Calculated properties

formula; symmetry; case; functional; result
EuGe2-type strontium digermanide; -; -; isotropic Eliashberg theory in r2SCAN; superconducting temperature by isotropic Eliashberg theory in r2SCAN, with any correction for spin-orbit coupling 0.0 K
cubic Na7Cd; #225; -; isotropic Eliashberg theory in r2SCAN; superconducting temperature by isotropic Eliashberg theory in r2SCAN, with any correction for spin-orbit coupling 0.3 K
hexagonal Ti3SiC2 (titanium silicon carbide); #194; -; isotropic Eliashberg theory in r2SCAN; superconducting temperature by isotropic Eliashberg theory in r2SCAN, with any correction for spin-orbit coupling 0.4 K
orthorhombic LaAg10Al2; #69; -; isotropic Eliashberg theory in r2SCAN; superconducting temperature by isotropic Eliashberg theory in r2SCAN, with any correction for spin-orbit coupling 0.0 K
tetragonal Nb3AuZn; #107; spin-orbit: if heavy; Eliashberg theory (on r2SCAN's linear response, with PBEsol's spin-orbit correction); "superconducting temperature by isotropic Eliashberg theory in r2SCAN, with any correction for spin-orbit coupling 0.7 K; superconducting temperature by anisotropic Eliashberg theory in r2SCAN, with any correction for spin-orbit coupling 0.7 K; electron-phonon coupling λ 0.46; logarithmic mean energy of the phonons that couple 15.0 meV; Sommerfeld coefficient γ in r2SCAN, with any correction for spin-orbit coupling 8.71 mJ/(mol K²); London penetration depth without defects in r2SCAN, with any correction for spin-orbit coupling 64 nm"
ZrAs; Fm-3m; -; isotropic Eliashberg theory in r2SCAN; superconducting temperature by isotropic Eliashberg theory in r2SCAN, with any correction for spin-orbit coupling 7.1 K
cubic Co3NiSi8; #221; -; isotropic Eliashberg theory in r2SCAN; superconducting temperature by isotropic Eliashberg theory in r2SCAN, with any correction for spin-orbit coupling 0.0 K
tetragonal LaRhAl6; #123; -; isotropic Eliashberg theory in r2SCAN; superconducting temperature by isotropic Eliashberg theory in r2SCAN, with any correction for spin-orbit coupling 0.0 K